Compound & System & Method & Remark & Result \\
\hline
near-interface N vacancy in Si3N4/Si(001) & 2.1 Å into the amorphous Si3N4 from interface 1 & TASK & one site in one model; one charge is only metastable; the defect moves or rebonds away from this site; the same calculation in HSE06 missed its lab check & ε(+1/0) − E_VBM, Si 1.55 eV; ε(+1/-1) − E_VBM, Si 1.36 eV \\
near-interface B_Si–H complex in SiO2/Si(001) model 2 & 8.0 Å into the Si from interface 1 & HSE06 & one site in one model; one charge is only metastable; the passivant doesn't stay bonded at the defect; its depth differs with its charge; this method missed its lab check & ε(0/-2) − E_VBM, Si 1.35 eV; ε(-1/-2) − E_VBM, Si 1.35 eV \\
an O vacancy near the interface of HfSiO4 on Si(001) & 7.1 Å into the amorphous HfSiO4 from interface 1, the upper (001) face of Si against HfSiO4, at a site bonded to 2 Hf + 1 Si & HSE06 & one site in one model; a nearby site is lower; a lower state of another sort isn't counted; not converged with the cell's size; a lower structure may be missing; this method missed its lab check & ε(+2/0) − E_VBM, Si 1.02 eV; energy from the +2/0 defect level up to the conduction band minimum of silicon 0.10 eV; E(+2/0) − EV, with EV of amorphous HfSiO4 3.96 eV; energy from the +2/0 transition level up to the amorphous HfSiO4 CBM 1.94 eV \\
Si-site P complexed with H in the vicinity of the Si(001)–Si2N2O interface & 3.5 Å into the Si from interface 1 & r2SCAN & one site in one model; one charge is only metastable; includes a wider rearrangement of the stack; an unsure charge correction; the same calculation in HSE06 missed its lab check & ε(+1/0) − E_VBM, Si 1.04 eV \\